Calculations on Cs3KAg2As2 in Pm (on the lattice of Cs3KAg2P2) with HSE06 yield a calculated band gap of 1.60 eV.

With PBEsol+SOC, we obtain for SnGe3Te4 in R-3m, #166 (remark: doubtful: the gap is so narrow that the bands may be crossed or inverted) a calculated band gap of 0.02 eV.